Calculated properties

With BLYP+D3, we obtain for ordered Mg2Sn0.5Si0.5O4 in P3m1 a volume of 12 Å^3/atom.